DFT results

At the PBEsol level, the (10-11) facet of Nb4Sn2V (space group R-3m, No. 166) (8.0 Å thick film) shows a surface energy of 2.35 J/m2. According to PET-OMat-S (machine-learned potential), the (1 0 1) facet of AlHf4Ni (space group P4/mcc, No. 124) (4.1 Å thick film) has a surface energy of 1.76 J/m2. At the rev-vdW-DF2 level, the (110) surface of TiIrPdCu (space group F-43m) (10.7 Å film) (remark: doubtful: it includes the strain energy of another functional's geometry) shows a surface energy of 2.17 J/m2. At the PET-OMat-S (machine-learned potential) level, the (100) surface of ZrMnGe2 (space group P4/nmm) (11.2 Å film) shows a surface energy of 1.71 J/m2. According to HSE06, the (11-20) facet of PbSe2Sr (space group R-3m, No. 166) (8.7 Å thick film) has a surface energy of 0.47 J/m2. At the PBEsol level, the (11-20) facet of Au2Ga2SnSr (space group P-3m1, No. 164) (4.5 Å thick film) shows a surface energy of 0.69 J/m2. At the HSE06 level, the (11-20) facet of Co3NiRu2 (space group P3m1, No. 156) (3.9 Å thick film) (remark: doubtful: it includes the strain energy of another functional's geometry) shows a surface energy of 2.27 J/m2. According to LDA, the (0 1 0) facet of AlMg2Pt3 (space group Cmmm, No. 65) (18.5 Å thick film) (remark: doubtful: it includes the strain energy of another functional's geometry) has a surface energy of 2.02 J/m2. At the HSE06 level, the (1 1 0) facet of Al5NiPt2Ru2 (space group P4/mmm, No. 123) (8.6 Å thick film) (remark: doubtful: it includes the strain energy of another functional's geometry) shows a surface energy of 1.81 J/m2. At the LDA level, the (0001) surface of Pd2Sn3 (space group P63/mmc) (19.5 Å film) shows a surface energy of 1.01 J/m2. At the SevenNet-l3i5 (machine-learned potential) level, the (0 1 0) facet of BiFO2Pb (space group P2_1/m, No. 11) (7.7 Å thick film) shows a surface energy of 0.25 J/m2. At the PBEsol level, the (1 0 0) facet of AgRhTe4 (space group P2/m, No. 10) (10.2 Å thick film) shows a surface energy of 0.35 J/m2. According to HSE06, the (11-20) facet of Al2Ga2NP3 (space group P3m1, No. 156) (9.2 Å thick film) (remark: doubtful: it includes the strain energy of another functional's geometry) has a surface energy of 0.36 J/m2. At the r²SCAN level, the (0001) facet of Cu3In (space group P6_3/mmc, No. 194) (4.3 Å thick film) shows a surface energy of 1.09 J/m2. At the HSE06 level, the (11-20) surface of InAlPSb (space group R3m) (10.5 Å film) (remark: doubtful: it includes the strain energy of another functional's geometry) shows a surface energy of 0.29 J/m2. According to MACE-MPA-0 (machine-learned potential), the (0 0 1) facet of Ca2O3Sc (space group Immm, No. 71) (19.7 Å thick film) has a surface energy of 0.53 J/m2. According to r²SCAN, the (100) surface of SrInN (space group P4/nmm) (7.7 Å film) has a surface energy of 0.84 J/m2. According to PET-OMAD-S (machine-learned potential), the (1 0 0) facet of Mo4W5 (space group C2/m, No. 12) (18.9 Å thick film) has a surface energy of 4.05 J/m2. According to HSE06, the (1 0 0) facet of MoRh2 (space group Pnma, No. 62) (4.7 Å thick film) (remark: doubtful: it includes the strain energy of another functional's geometry) has a surface energy of 2.71 J/m2. According to PBEsol, the (0 1 0) facet of Cu5PtSc6 (space group Cmmm, No. 65) (13.6 Å thick film) has a surface energy of 1.46 J/m2. At the PET-OMAD-S (machine-learned potential) level, the (11-20) facet of AlNZr6 (space group R-3, No. 148) (12.6 Å thick film) shows a surface energy of 1.77 J/m2. According to SCAN+rVV10, the (11-20) surface of Sc2SeS (space group P63/mmc) (9.2 Å film) (remark: doubtful: it includes the strain energy of another functional's geometry) has a surface energy of 1.28 J/m2. According to r²SCAN, the (11-20) facet of Pt2RhRu5 (space group P3m1, No. 156) (5.4 Å thick film) has a surface energy of 3.00 J/m2. According to LDA, the (100) surface of Sr2IrCuO6 (space group I4/m) (5.3 Å film) (remark: not the ground state; doubtful: it includes the strain energy of another functional's geometry) has a surface energy of 1.33 J/m2.